Q: What does DFT-PBE give for HfMnP (Pnma, orthorhombic)?
A: The enthalpy of formation is -1.0 eV per atom.